Computed values

* ThV<sub>2</sub>O<sub>7</sub>·2H<sub>2</sub>O (P-1, triclinic): r²SCAN with spin–orbit coupling magnitude of the valence-band spin splitting 0.00 meV, spin-splitting parameter α of the valence band 0.00 eV Å, conduction-electron spin splitting 0.00 meV, spin-splitting coefficient α for conduction electrons 0.00 eV Å
* Tl2Ba3UO9 (P-3m1): r²SCAN with spin–orbit coupling magnitude of the valence-band spin splitting 0.00 meV, spin-splitting parameter α of the valence band 0.00 eV Å, conduction-electron spin splitting 0.00 meV, spin-splitting coefficient α for conduction electrons 0.00 eV Å
* Tl<sub>2</sub>NaF<sub>7</sub> (R-3m, rhombohedral): r²SCAN with spin–orbit coupling magnitude of the valence-band spin splitting 0.00 meV, spin-splitting parameter α of the valence band 0.00 eV Å, conduction-electron spin splitting 0.00 meV, spin-splitting coefficient α for conduction electrons 0.00 eV Å
* Tl<sub>2</sub>TeBr<sub>2</sub>Cl<sub>4</sub> (I4/m, tetragonal): r²SCAN with spin–orbit coupling magnitude of the valence-band spin splitting 0.00 meV, spin-splitting parameter α of the valence band 0.00 eV Å, conduction-electron spin splitting 0.00 meV, spin-splitting coefficient α for conduction electrons 0.00 eV Å
* SrAsF<sub>10</sub>B (Pnma, orthorhombic): r²SCAN with spin–orbit coupling magnitude of the valence-band spin splitting 0.00 meV, spin-splitting parameter α of the valence band 0.00 eV Å, conduction-electron spin splitting 0.00 meV, spin-splitting coefficient α for conduction electrons 0.00 eV Å
* KLiThBr6 (P-31c): r²SCAN with spin–orbit coupling magnitude of the valence-band spin splitting 0.00 meV, spin-splitting parameter α of the valence band 0.00 eV Å, conduction-electron spin splitting 0.00 meV, spin-splitting coefficient α for conduction electrons 0.00 eV Å
* Be2PH (Pm): r²SCAN with spin–orbit coupling magnitude of the valence-band spin splitting 25 meV, conduction-electron spin splitting 0.00 meV
* CaLa2PtO6 (P21/c): r²SCAN with spin–orbit coupling magnitude of the valence-band spin splitting 0.00 meV, spin-splitting parameter α of the valence band 0.00 eV Å, conduction-electron spin splitting 0.00 meV, spin-splitting coefficient α for conduction electrons 0.00 eV Å